[DFT-r2SCAN] Li7AlGe2P6 in P1, (-122) surface: surface energy = 0.56 J/m²
[DFT-r2SCAN] Zn₂Pt₂SnO₈ in Pnnm, No. 58: shear modulus = 62 GPa, Young's modulus = 167 GPa
[DFT-r2SCAN] ErCoB₄ in Pbam, No. 55: volume = 9.3 Å³ per atom
[DFT-r2SCAN] GdTa₃O₆ in P6₃22, No. 182 (remark: the magnetic order is undecided): net moment = 0.70 μB per atom
[DFT-r2SCAN] AgBe₃AlO₅ in R3̄m, No. 166: volume = 8.5 Å³ per atom
[DFT-r2SCAN] Sc2TeO6 in P42/mnm, (110) surface: ionization potential = 7.61 eV
[DFT-PBEsol] MgSi₉C₉ in P3m1, No. 156: energy of formation = -0.22 eV per atom
[DFT-r2SCAN] InSb, (110) surface: ionization potential = 4.73 eV [measured: ionisation energy 4.77 eV (single crystal, (110) face, 300 K, p-type, 5e14 cm-3, photoelectric emission)]
[DFT-r2SCAN] Ca₂Mg(CO₃)₃ in Cc, No. 9: net moment = 0.00 μB per atom
[r2SCAN+U] K₂MnV₂O₇ in P4̄2₁m, No. 113: largest atomic moment = 4.01 μB, magnetisation = 0.00 T, lead of parallel spins over the best other order = -1 meV per magnetic atom
[DFT-r2SCAN] Li₂Ca₅MgSc₄O₁₁ in R3m, No. 160: energy of formation = -2.96 eV per atom
[DFT-r2SCAN] W2IrN in P-6m2: energy of formation = -0.35 eV per atom
[Boltzmann equation in r2SCAN+rVV10] delafossite CuFeO₂ in R3̄m, No. 166, temperature: 300: mean width of the phonons, as a share of their frequency, at 300 K by the Boltzmann equation in r2SCAN = 2.44 %, share of the lattice thermal conductivity that is tunnelling between modes at 300 K by the Boltzmann equation in r2SCAN = 1.23 %
[a model fitted to full electron-phonon transport (PBEsol, on bands fitted to HSE06's, with spin-orbit coupling)] InAl₂Sb₃ in P4̄m2, No. 115, carriers: holes: best power factor with holes, as a mean over directions, by a model fitted to full matrix elements = 17 μW/(cm K²)
[DFT-r2SCAN] CoRh2O4 in Fd-3m: density = 7.11 g/cm³, energy above competing phases = 14 meV/atom, cohesive energy = 4.86 eV/atom
[PBEsol, with HSE06's band energies] RbTlO₂ in R3̄m, No. 166, carriers: electrons: electron mobility from full matrix elements, along the best axis = 200 cm²/(V s), electron mobility in the basal plane, where the crystal is tetragonal, trigonal or hexagonal = 200 cm²/(V s), electron mobility along c, where the crystal is tetragonal, trigonal or hexagonal = 130 cm²/(V s), weighted electron mobility, the mobility times the density-of-states mass to the power 3/2 = 29 cm²/(V s), momentum relaxation time of electrons = 31 fs, size of the Seebeck coefficient with 10¹⁸ electrons per cm³, by that model = 290 μV/K
[r2SCAN+rVV10] ScAlBr₆ in R3, No. 146: calculated least direct gap = 3.40 eV
[DFT-r2SCAN] CaMn₂Si₂ in I4/mmm, No. 139: density = 3.89 g/cm³, energy above competing phases = -25 meV/atom, cohesive energy = 4.07 eV/atom, states at Fermi level = 0.33 per eV per atom
[r2SCAN+rVV10, from the optical spectrum] Sr₂BiF₂ in I4/mmm, No. 139: plasma energy of the free electrons = 4.40 eV
[AMSET without the carriers' screening of phonons (r2SCAN's bands fitted to HSE06's, with spin-orbit coupling)] GaGe2AsTe6 in R3, temperature: 600, bands: hse06, carriers: holes, doping: 19: mobility of holes at 600 K by AMSET = 40 cm²/(V s), mobility of holes at 600 K by AMSET along the second-best axis = 58 cm²/(V s), share of polar phonons in the pure crystal's scattering of holes at 600 K = 89 %, rate at which polar phonons scatter holes in the pure crystal at 600 K = 81.5 per ps, mobility with 10¹⁹ holes per cm³ at 600 K by AMSET = 32 cm²/(V s), conductivity with 10¹⁹ holes per cm³ at 600 K by AMSET = 52 S/cm
[r2SCAN, of the electrons alone, at long wavelengths] Zn₂NCl in Pna2₁, No. 33: birefringence = 0.047, refractive index = 2.084
[DFT-r2SCAN] Zn₂In₃ in I4̄3d, No. 220: volume = 23.9 Å³ per atom
[DFT-r2SCAN] NaGaTe₂ in Pmc2₁, No. 26: static permittivity = 8.4
[DFT-r2SCAN] Hf₂O in Pnnm, No. 58, (101) surface: work function = 3.47 eV